First-principles data

formula	space group	case	theory	remark	result
monoclinic HfO<sub>2</sub>	P2<sub>1</sub>/c	F-Ca pair (F<sub>i</sub>–Ca<sub>Hf</sub>), N↑ − N↓ equivalent to 1 μB at q = -2 and 0 μB at q = -3, higher-lying local minimum at q = -2	HSE06	one charge is never the lowest (negative U); such energies were too low in their lab check	vertical emission energy for recombination of a conduction band electron with the defect in charge state -2 2.13 eV
α-cristobalite SiO2(101) with 4.9 OCH3 per nm²	-	O atom (in HO2; bonded to H and O; donating an H bond to O) of reacted O2 (turned into HO2 (with H from the slab, on C)), coverage 0.61 per nm²	r²SCAN ΔSCF on r²SCAN+rVV10 geometries	its lab check passed, but had no case like this; other products may be lower	initial-state contribution to the substrate-referenced oxygen 1s binding-energy shift 1.26 eV
hydroxyl-covered (0001) face of alpha-Al<sub>2</sub>O<sub>3</sub> bearing 15.3 bridged OH groups per square nanometre	-	N atom (bonded to 2 C and In; accepting an H bond from O; one of 3 alike) of intact adsorbed In(NMe2)3, adsorbed at an areal density of 0.73/nm²	HSE06 ΔSCF on r²SCAN+rVV10 geometries	its lab check passed, but had no case like this	N 1s binding energy (referenced to the vacuum level of the adsorbate-free surface, calibrated to one measured line) 402.34 eV
N dangling bond with three Ga back bonds close to the interface of HfO<sub>2</sub> on (0001) GaN	-	1.2 Å into the GaN from interface 2, the N face, (000-1), of GaN against HfO2, total charge 0, reaction: N• + H2 → N-H + H	r²SCAN+rVV10	one path at one site in one model; the released atom ends up bonded, not free; the products have a lower arrangement; not checked against measurements	energy of the reaction-path end point relative to the neutral dangling bond and H<sub>2</sub> at infinite separation -1.22 eV
chlorine incorporated in place of oxygen in an amorphous In-Ga-O network (In-to-Ga ratio of 1 to 1)	-	4-fold O site, pre-defect distances 1.98/2.04 Å to Ga and 2.16/2.54 Å to In	HSE06 (relaxed in HSE06)	a learned potential made the glass; not checked against measurements; one site in one model	Fermi level, counted upwards from the conduction band minimum, at which the ion takes two electrons and parts into a neutral O vacancy and a distant ion (charge +1) 1.14 eV
gas-phase formation of TaHBr<sub>4</sub> and GeH<sub>3</sub>Br from TaBr<sub>5</sub> and GeH<sub>4</sub> via ligand exchange	-	-	PW6B95-D3(BJ)//ωB97X-D3(BJ)	not checked against measurements	ΔH‡ (298 K, singlet path, vs. separated reactants) 73.2 kJ/mol
a 2-atom Nb cluster on bare β-Mo2N(001)	-	lowest flat-lying form	PBEsol	-	shortest intracluster Nb–Nb distance 2.59 Å; shortest interatomic distance to N in the surface 2.00 Å; sum of the Bader charges of the cluster atoms 0.71 e; net spin magnetization of the cluster by Hirshfeld partitioning 0.0 μB; binding energy of the cluster to the surface, relative to the free cluster in the same frozen geometry (positive if bound) 9.57 eV
c-BN	-	Cr at the B position (Cr<sub>B</sub>), charge 0, spin 3/2, about C2v symmetry, nucleus: N with 3 B at 1.49 to 1.53 Å and 1 Cr at 1.81 Å, 1.81 Å from the atom with the most spin, mean of 2 alike	r²SCAN on HSE06 geometries	-	¹⁴N nuclear quadrupole coupling constant -2.47 MHz; net spin within the atom's Voronoi cell 0.062 electrons